Computed values

Task: estimate the HSE06 result for a B–Ti defect pair (BMg–TiMg) in MgO (ground-state configuration in each charge state) (remark: not checked against measurements).
Answer: relaxation volume ΔV_rel of the +2 charge state, Fermi energy at the valence band edge 5.6 Å^3 and defect relaxation volume in charge state +2 at EF = E_CBM 26.3 Å^3

Task: estimate the r2SCAN result for a La–Y defect pair (LaZr–YZr) in monoclinic ZrO2 [P21/c] (ground-state configuration in each charge state) (remark: the pair may not be bound; not checked against measurements).
Answer: relaxation volume ΔV_rel of the -2 charge state, Fermi energy at the valence band edge 21.7 Å^3, defect relaxation volume in charge state -2 at EF = E_CBM 21.5 Å^3, dΔE_f/dε for (001) in-plane biaxial strain (positive in tension), q = -2, εF = 0 at the VBM -391 meV/% and dE^f/dε under [100] uniaxial tension, charge state -2, EF = EV -172 meV/%

Q: What does r2SCAN give for an Al–B defect pair (AlSi–BC) in 3C-SiC (ground-state configuration in each charge state) (remark: the pair may not be bound; not checked against measurements)?
A: The relaxation volume ΔV_rel of the -2 charge state, Fermi energy at the valence band edge is 9.1 Å^3, the defect relaxation volume in charge state -2 at EF = E_CBM is 10.0 Å^3, the dΔE_f/dε for (001) in-plane biaxial strain (positive in tension), q = -2, εF = 0 at the VBM is -175 meV/%, the rate of change of the formation energy with uniaxial-stress tensile strain along [110], q = -2, Fermi energy at the valence band edge, lowest value over orientations is -96 meV/% and the upper limit over orientations of the formation energy vs. tensile strain slope, uniaxial stress along [110], charge -2, Fermi energy at the valence band edge is -90 meV/%.

Q: What does HSE06 give for a Mg–vacancy defect pair (MgGa–VP) in GaP (ground-state configuration in each charge state) (remark: not checked against measurements)?
A: The relaxation volume ΔV_rel of the -2 charge state, Fermi energy at the valence band edge is -14.7 Å^3, the defect relaxation volume in charge state -2 at EF = E_CBM is -8.3 Å^3, the minimum dE_f/dε over defect orientations for biaxial tensile strain in the (001) plane, q = -2, EF at the VBM is 19 meV/%, the upper bound over defect orientations of the formation energy change per unit tensile biaxial strain in the (001) plane, charge -2, Fermi level at VBM is 238 meV/%, the rate of change of the formation energy with uniaxial-stress tensile strain along [110], q = -2, Fermi energy at the valence band edge, lowest value over orientations is -24 meV/% and the upper limit over orientations of the formation energy vs. tensile strain slope, uniaxial stress along [110], charge -2, Fermi energy at the valence band edge is 143 meV/%.